According to HSE06 hybrid DFT, okayamalite (Ca$_2$B$_2$SiO$_7$) has a theoretical bandgap of 7.70 eV.
According to r2SCAN meta-GGA, Ba2CoPtN in P4/mmm (at 4 GPa) has a magnetization M of 0.00 μB per atom.
At the HSE06 hybrid DFT level, cubic ZnPo in No. 216 shows a formation energy per atom of -0.39 eV/atom.
At the SOGGA11 level, tetragonal V$_7$Ru in No. 139 (-1.5% uniaxial strain along [001]) shows a cell volume per atom of 13.9 A^3/atom.